At the DFT-LDA level, Mn2CoPb [F-43m] (on the lattice of Mn2CoGe) (remark: doubtful) shows a net magnetization of 0.73 μ_B/atom.
At the DFT (PBEsol) level, Cd3Y4Fe2 [P2/m] (no spin) (remark: doubtful) shows an E − EFM (reference started ferromagnetic) of 61.33 meV per Fe atom.